DFT results

[PET-OMat-S (machine-learned potential)] Zr2TiV3N8 [Cm]: Γ-point frequency of the computational cell's topmost phonon branch = 704.1 cm⁻¹
[r2SCAN] Hf3ZrO [P1], nitrogen atom occupying an oxygen lattice site (N_O) (next to 5 Hf and 1 Zr), site fraction 1/6: density of states within about 0.4 eV of the Fermi energy = 0.549 states/eV per atom
[SG4] Mo3SnS4Se4 [P3m1], P substituting for S (site 2 of 4), 1 in 12 (remark: doubtful: it includes the strain energy of another functional's geometry): substitution energy E_sub = 1.38 eV
[HSE06] (010)-oriented Au8Ag3Al2 surface [Cmmm], t_film = 14.9 Å (remark: doubtful): density of states within about 0.2 eV of the Fermi energy = 0.197 states/eV per atom
[PBEsol+SOC] (010)-oriented CoCu2Al4 surface [Cm], t_film = 4.1 Å: magnetization M = 0.14 Bohr magnetons per atom
[TM] InAl4P4As [Imm2], neutral indium on the aluminum site (In_Al) (site 3 of 4), supercell of 30 atoms: calculated widest DOS gap near the Fermi level E_F = 1.340 eV, calculated energy of the lowest unoccupied state relative to the highest occupied state = 1.340 eV
[r2SCAN] FePt2Ni [P4mm], aluminum atom occupying an iron lattice site (Al_Fe), site fraction 1/8: substitution energy E_sub = -1.42 eV
[LDA] (001)-oriented MgB4 surface [Pnma], t_film = 11.1 Å (remark: doubtful: it includes the strain energy of another functional's geometry): surface formation energy = 2.46 J/m2